{"formula": "ordered PdIn0.75Al0.25", "sg": "No. 123", "case": "(110) surface, t_film = 11.1 Å", "xc": "HSE06", "density of states within about 0.2 eV of the Fermi energy [states/eV per atom]": 0.295}
{"formula": "Al2ScSi2", "sg": "No. 164", "case": "(0001) surface, t_film = 12.3 Å", "xc": "MS2", "remark": "doubtful", "density of states within about 0.2 eV of the Fermi energy [states/eV per atom]": 0.426}